Simulation summary

Compound; Symmetry; System; Method; Remark; Defect formation energy [eV]
SrAuSi; P63/mmc, no. 194; neutral antisite Si on the Au sublattice (Si_Au), supercell size: 24 atoms, reference: pure elements; MS1; doubtful: it includes the strain energy of another functional's geometry; 0.27